Calculated properties

[r2SCAN+rVV10] Ba-doped tetragonal (P42/nmc) ZrO₂ with Ba on 6.25% of cation sites and compensating vacancies on 3.12% of O sites, on a (001) polar-phase template at 0% epitaxial strain, in its own energetically favored orientation, one Zr₃₀Ba₂O₆₂ quasirandom configuration (remark: this method missed its lab check; the tetragonal cell is distorted, and is tetragonal only on average; linear only in small fields): mean static dielectric constant at fixed strain = 33.8, static εzz at fixed strain (z along both the film normal and the fourfold axis) = 29.8, ε_min^S (static, smallest principal value) = 27.8, intermediate principal clamped static permittivity ε^S = 34.5, ε_max^S (static, largest principal value) = 39.1
[PBEsol] Sb-doped tetragonal (P42/nmc) ZrO₂ with Sb on 12.5% of cation sites and compensating vacancies on 3.12% of O sites, zero external stress, random alloy modelled by one Zr₂₈Sb₄O₆₂ SQS (remark: the same calculation in r2SCAN+rVV10 missed its lab check; the tetragonal cell is distorted, and is tetragonal only on average): mean static dielectric constant at fixed strain = 39.4, ε_min^S (static, smallest principal value) = 26.8, intermediate principal clamped static permittivity ε^S = 43.0, ε_max^S (static, largest principal value) = 48.4
[r2SCAN+rVV10 with PBEsol's Born charges and ε∞] perovskite compound KTaO₃, (001) film at +3% biaxial strain, space group Amm2, pseudocubic axes a ≤ b, single domain at 0 K and fixed strain (remark: this method missed its lab check; the soft mode is very sensitive to the pseudopotentials): orientationally averaged static dielectric constant = 28.2, static out-of-plane permittivity = 35.3, static relative permittivity along the a axis = 24.7, static permittivity in the b direction = 24.7, total (ionic + electronic) dielectric constant in the c direction = 35.3
[r2SCAN] tetragonal P42/nmc phase of ZrO₂ with La (12.5% of cation sites) and Ti (6.25% of cation sites), charge-balanced by vacancies on 3.12% of the O sublattice, zero external stress, random alloy modelled by one Zr₂₆La₄Ti₂O₆₂ SQS (remark: the same calculation in r2SCAN+rVV10 missed its lab check; the tetragonal cell is distorted, and is tetragonal only on average): mean static dielectric constant at fixed strain = 36.4, ε_min^S (static, smallest principal value) = 30.6, intermediate principal clamped static permittivity ε^S = 34.9, ε_max^S (static, largest principal value) = 43.8
[r2SCAN+rVV10] monoclinic (P21/c) ZrO2 with Ge on 6.25% of the cation sites, clamped to the polar phase's (001) plane at +2% biaxial strain, in its own lowest orientation, one quasi-random Zr30Ge2O64 cell (remark: not checked against measurements): mean static dielectric constant at fixed strain = 20.1, clamped out-of-plane static permittivity, with the long and twofold axes both in the film plane = 22.4, average high-frequency dielectric constant ε∞ = 4.82, ε_min^S (static, smallest principal value) = 17.3, intermediate principal clamped static permittivity ε^S = 20.6, ε_max^S (static, largest principal value) = 22.4
[r2SCAN+rVV10] ZrO₂:Al (Pca2₁, 6.25% cation-site substitution, 1.56% of O sites vacant for charge balance), (001) layer biaxially strained by 0%, one Zr₃₀Al₂O₆₃ quasirandom cell, no configurational averaging (remark: not checked against measurements): mean static dielectric constant at fixed strain = 29.1, static dielectric constant perpendicular to the film plane at constant strain = 38.1, average high-frequency dielectric constant ε∞ = 4.94, εa at fixed strain (static, long axis) = 20.9, constant-strain static dielectric constant, b-axis component = 28.3, polar-axis (c) static dielectric constant, strain-clamped = 38.1
[r2SCAN] Co-substituted m-phase HfO₂ (P21/c) with a Co cation fraction of 6.25% and a compensating O-vacancy fraction of 3.12%, zero external stress, random alloy modelled by one Hf₃₀Co₂O₆₂ SQS: mean static dielectric constant at fixed strain = 17.2, ε_min^S (static, smallest principal value) = 14.6, intermediate principal clamped static permittivity ε^S = 18.1, ε_max^S (static, largest principal value) = 18.9
[PBEsol] (100)-oriented TiO₂/GeO₂ superlattice in the rutile structure, 2 and 2 cation planes in turn, stress-free, space group Pmn21, the ideal rutile cell's axes, single domain at 0 K and fixed strain (remark: the same calculation in r2SCAN+rVV10 missed its lab check; undoped rutile TiO2 comes out much too soft): orientationally averaged static dielectric constant = 69.7, out-of-plane static dielectric constant = 28.2, static relative permittivity along the a axis = 28.2, static permittivity in the b direction = 34.6, total (ionic + electronic) dielectric constant in the c direction = 146
[PBEsol] Al,Gd-codoped polar orthorhombic (Pca2_1) ZrO₂ with Al on 3.12% and Gd on 3.12% of the cation sites and compensating vacancies on 1.56% of the O sites, zero external stress, random alloy modelled by one Zr₃₀AlGdO₆₃ SQS: mean static dielectric constant at fixed strain = 26.8, εa at fixed strain (static, long axis) = 21.9, constant-strain static dielectric constant, b-axis component = 28.8, polar-axis (c) static dielectric constant, strain-clamped = 29.7
[r2SCAN] Hf₀.₇₅Zr₀.₂₅O₂:Ba (Pca2₁, 3.12% cation-site substitution, 1.56% of O sites vacant for charge balance), zero external stress, random alloy modelled by one Hf₂₃Zr₈BaO₆₃ SQS: mean static dielectric constant at fixed strain = 23.0, εa at fixed strain (static, long axis) = 20.5, constant-strain static dielectric constant, b-axis component = 24.2, polar-axis (c) static dielectric constant, strain-clamped = 24.2
[r2SCAN+rVV10] tetragonal P42/nmc phase of HfO₂ with La (6.25% of cation sites) and Al (6.25% of cation sites), charge-balanced by vacancies on 3.12% of the O sublattice, zero external stress, random alloy modelled by one Hf₂₈La₂Al₂O₆₂ SQS (remark: this method missed its lab check; the tetragonal cell is distorted, and is tetragonal only on average): mean static dielectric constant at fixed strain = 25.2, ε_min^S (static, smallest principal value) = 22.8, intermediate principal clamped static permittivity ε^S = 25.6, ε_max^S (static, largest principal value) = 27.3
[r2SCAN] tetragonal (P42/nmc) Hf0.5Zr0.5O2 with uncompensated vacancies on 3.12% of the O sites, stress-free, one quasi-random Hf16Zr16O62 cell (remark: the same calculation in r2SCAN+rVV10 missed its lab check): mean static dielectric constant at fixed strain = 75.5, ε_min^S (static, smallest principal value) = 18.0, intermediate principal clamped static permittivity ε^S = 101.4, ε_max^S (static, largest principal value) = 107.1
[r2SCAN] polar orthorhombic (Pca21) ZrO2 with uncompensated vacancies on 3.12% of the O sites, (111) film at 0% biaxial strain, Zr32O62 cell (remark: not checked against measurements): mean static dielectric constant at fixed strain = 25.7, static dielectric constant perpendicular to the film plane at constant strain = 25.9, average high-frequency dielectric constant ε∞ = 5.49, εa at fixed strain (static, long axis) = 22.2, constant-strain static dielectric constant, b-axis component = 27.6, polar-axis (c) static dielectric constant, strain-clamped = 27.3
[r2SCAN+rVV10] Sc-doped tetragonal (P42/nmc) HfO₂ with Sc on 12.5% of cation sites and compensating vacancies on 3.12% of O sites, on a (001) polar-phase template at +2% epitaxial strain, in its own energetically favored orientation, one Hf₂₈Sc₄O₆₂ quasirandom configuration (remark: this method missed its lab check; the tetragonal cell is distorted, and is tetragonal only on average): mean static dielectric constant at fixed strain = 27.3, clamped static out-of-plane κ for a fourfold axis lying in the film plane = 30.5, ε_min^S (static, smallest principal value) = 17.7, intermediate principal clamped static permittivity ε^S = 24.8, ε_max^S (static, largest principal value) = 39.2
[r2SCAN+rVV10] P21/c Hf₀.₅Zr₀.₅O₂ co-doped with 6.25% Gd on the cation sublattice and 3.12% F on the anion sublattice, zero external stress, random alloy modelled by one Hf₁₅Zr₁₅Gd₂O₆₂F₂ SQS: mean static dielectric constant at fixed strain = 18.3, ε_min^S (static, smallest principal value) = 15.3, intermediate principal clamped static permittivity ε^S = 19.0, ε_max^S (static, largest principal value) = 20.6
[LDA] Nb-doped monoclinic ZrO₂ (P21/c) with 12.5% of cation sites doped and charge-compensating cation vacancies on 3.12% of cation sites, zero external stress, random alloy modelled by one Zr₂₇Nb₄O₆₄ SQS: mean static dielectric constant at fixed strain = 20.5, ε_min^S (static, smallest principal value) = 16.8, intermediate principal clamped static permittivity ε^S = 21.5, ε_max^S (static, largest principal value) = 23.2
[r2SCAN] dual cation-doped m-ZrO₂ (P21/c) with La on 3.12% and Al on 3.12% of cation sites and charge-compensating vacancies on 1.56% of O sites, zero external stress, random alloy modelled by one Zr₃₀LaAlO₆₃ SQS: mean static dielectric constant at fixed strain = 20.8, ε_min^S (static, smallest principal value) = 17.5, intermediate principal clamped static permittivity ε^S = 21.9, ε_max^S (static, largest principal value) = 22.9
[PBEsol] monoclinic (P21/c) HfO2 with Mg on 3.12% of the cation sites and compensating vacancies on 1.56% of the O sites, clamped to the polar phase's (111) plane at +3% biaxial strain, in its own lowest orientation, one quasi-random Hf31MgO63 cell (remark: not checked against measurements): mean static dielectric constant at fixed strain = 19.2, static εzz at fixed strain, z along the film normal, the long axis at about 55° and the twofold axis at about 55° to z, and z within the obtuse angle = 19.7, average high-frequency dielectric constant ε∞ = 5.00, ε_min^S (static, smallest principal value) = 15.7, intermediate principal clamped static permittivity ε^S = 20.3, ε_max^S (static, largest principal value) = 21.7
[PBEsol] La-substituted m-phase ZrO₂ (P21/c) with a La cation fraction of 12.5% and a compensating O-vacancy fraction of 3.12%, on a (001) polar-phase template at -2% epitaxial strain, in its own energetically favored orientation, one Zr₂₈La₄O₆₂ quasirandom configuration (remark: not checked against measurements): mean static dielectric constant at fixed strain = 23.0, clamped out-of-plane static dielectric constant with the long axis normal to the film and the 2-fold axis in-plane = 19.9, average high-frequency dielectric constant ε∞ = 5.22, ε_min^S (static, smallest principal value) = 19.5, intermediate principal clamped static permittivity ε^S = 22.0, ε_max^S (static, largest principal value) = 27.6
[r2SCAN+rVV10] polar orthorhombic (Pca21) ZrO2 with Be on 9.38% of the cation sites and compensating vacancies on 4.69% of the O sites, stress-free, one quasi-random Zr29Be3O61 cell (remark: a more distorted form of the stress-free polar phase is lower): mean static dielectric constant at fixed strain = 22.9, εa at fixed strain (static, long axis) = 20.8, constant-strain static dielectric constant, b-axis component = 22.3, polar-axis (c) static dielectric constant, strain-clamped = 25.5
[LDA] HfO₂, tetragonal, S.G. P42/nmc, 3.12% of cation sites occupied by Ce, zero external stress, random alloy modelled by one Hf₃₁CeO₆₄ SQS (remark: the same calculation in r2SCAN+rVV10 missed its lab check; functionals disagree widely): mean static dielectric constant at fixed strain = 54.0, ε_min^S (static, smallest principal value) = 18.9, intermediate principal clamped static permittivity ε^S = 70.7, ε_max^S (static, largest principal value) = 72.5
[r2SCAN] HfO₂:Ba (Pca2₁, 3.12% cation-site substitution, 1.56% of O sites vacant for charge balance), (111) layer biaxially strained by 0%, one Hf₃₁BaO₆₃ quasirandom cell, no configurational averaging (remark: not checked against measurements): mean static dielectric constant at fixed strain = 22.0, static dielectric constant perpendicular to the film plane at constant strain = 22.2, average high-frequency dielectric constant ε∞ = 4.69, εa at fixed strain (static, long axis) = 19.8, constant-strain static dielectric constant, b-axis component = 23.2, polar-axis (c) static dielectric constant, strain-clamped = 22.9
[HSE06] P21/c-phase Hf₀.₅Zr₀.₅O₂ doped with calcium (3.12% of cations), with oxygen vacancies on 1.56% of oxygen sites for charge compensation and on another 3.12% without compensation, zero external stress, random alloy modelled by one Zr₁₆Hf₁₅CaO₆₁ SQS (remark: not checked against measurements): mean static dielectric constant at fixed strain = 18.5, average high-frequency dielectric constant ε∞ = 4.73, ε_min^S (static, smallest principal value) = 15.5, intermediate principal clamped static permittivity ε^S = 19.1, ε_max^S (static, largest principal value) = 20.7
[r2SCAN+rVV10 with PBEsol's Born charges and ε∞] indium- and tantalum-doped TiO₂ anatase (2 In and 2 Ta in place of titanium in 8 formula units), energetically most favorable arrangement found, stress-free cell (P1̄), referred to ideal anatase axes with a ≤ b, mechanically clamped single-domain response at 0 K (remark: this method missed its lab check): orientationally averaged static dielectric constant = 33.7, static relative permittivity along the a axis = 37.6, static permittivity in the b direction = 45.6, total (ionic + electronic) dielectric constant in the c direction = 17.8